crystal  space group  system  functional  calculated direct band gap [eV]
InBN2  P-4m2, #115  biaxially strained by +0.5% in the (001) plane  GW (G₀W₀@PBEsol)  1.647
alpha-dilithium oxide  -  biaxially strained by -1.2% in the (111) plane  DFT-PBE  5.535